{"compound": "amorphous In-Ga-Zn oxide (In:Ga:Zn = 3:1:2)", "system": "In atom (bonded to 6 O; 3.92 Å from the defect) (the lower in shift of 2 such) at interstitial H (charge -1; as H on metal; nearest metals Zn at 1.7 Å, In at 1.9 Å, In at 2.2 Å, In at 2.8 Å and In at 3.2 Å)", "method": "r²SCAN", "remark": "not checked against measurements; a learned potential made the glass; usually not the lowest form at this charge; without the cell's charged background, about 0.2 eV higher per unit of positive charge; with the core hole its sign may differ", "In 1s binding energy shift without final-state effects, relative to the In average in the defect-free film [eV]": -0.16, "defect-induced initial-state shift in the In 1s binding energy of the same atom [eV]": 0.05}
{"compound": "amorphous multicomponent oxide with In, Ga and Zn cations in a mole ratio of 2:1:1", "system": "In atom (bonded to 5 O; to 6 O without the defect; 3.23 Å from the defect) at an O vacancy holding two H (charge 0; as two H on metals; the missing O was bonded to 3 In; nearest metals In at 1.9 Å, In at 2.1 Å, In at 2.3 Å, In at 3.1 Å and Ga at 3.4 Å)", "method": "r²SCAN", "remark": "not checked against measurements; a learned potential made the glass; with the core hole its sign may differ", "In 1s binding energy shift without final-state effects, relative to the In average in the defect-free film [eV]": -0.23, "defect-induced initial-state shift in the In 1s binding energy of the same atom [eV]": 0.05}